Simulation summary

| formula | space group | case | theory | remark | result |
|---|---|---|---|---|---|
| HfAlB4 | Pmmm | - | DFT (LDA) | - | V/N 8.9 Å3/atom |
| HfNbGe4 | F222 | - | r2SCAN+rVV10 | - | computed energy band gap 0.00 eV |
| rock-salt TiC | - | - | WC | - | electronic DOS in a window of about ±0.2 eV centered on the Fermi energy 0.152 states/eV per atom; average Fermi velocity 5.619 10⁵ m/s |
| BiSb5Se6 | P3m1 | - | PBE+D3(BJ) | - | enthalpy of formation -0.25 eV/atom |
| La2AlRuO6 | P4/mmm | pressure: 3 GPa | DFT (LDA) | - | electronic DOS in a window of about ±0.2 eV centered on the Fermi energy 0.341 states/eV per atom |
| Zr2Rh2BiSb | R3m | - | HSE06@PBE | - | computed E_g (direct) 1.930 eV |
| MgCuSe2 | Pmn21 | - | DFT-PBEsol | - | enthalpy of formation -0.57 eV/atom |
| ordered Sn0.75Ge0.25S2 | - | atomically thin sheet | DFT-PBE | - | computed energy band gap 1.16 eV |
| K2PbPBr | Cmmm | - | DFT-r2SCAN | - | cell length a 6.567 Å; lattice constant b 10.11 Å; length of lattice vector c 5.359 Å; theoretical density 3.698 g cm⁻³; average distance from each atom to its closest neighbor 2.986 Å |
| Zn2NCl | R3m | (0001) biaxial strain, ε = +2% | PET-OMat-S+D3(BJ) (machine-learned potential) | - | V/N 17.0 Å3/atom |
| ordered Mg0.5Zn0.5Se | R-3m | - | DFT-PBE | doubtful: the cell is unstable against strain in DFT | elastic stiffness c11 105.0 GPa; elastic stiffness c12 55.03 GPa; elastic stiffness c13 37.01 GPa; elastic stiffness c33 122.4 GPa; elastic stiffness c44 13.70 GPa; Voigt–Reuss–Hill shear modulus 15.68 GPa |
| ordered Sc0.25Ga0.5Al0.25N | P3m1 | pressure: 16 GPa | DFT-PBE | - | lowest optical phonon frequency at Γ (imaginary shown as negative) 85.30 1/cm; ε_∞ (isotropic average) 5.734 |